DFT results

According to ωB97X-D3(BJ), gaseous VPhCl3⁺ (singlet, cation of: trichloro(phenyl)vanadium) has a zero-point vibrational energy of 2.614 eV.
At the ωB97X-D3(BJ) level, gaseous NbCl5(py) (name: pentachloro(pyridine)niobium) shows a zero-point vibrational energy of 2.703 eV.